Simulation summary

Task: estimate the vdW-DF-cx result for orthorhombic BaMg5Ga2 in Immm.
Answer: density of states within about 0.4 eV of the Fermi energy 0.400 states/eV per atom

Q: What does r²SCAN give for rhombohedral Sc6NbO12 in R-3?
A: The density of states within about 0.4 eV of the Fermi energy is 0.590 states/eV per atom.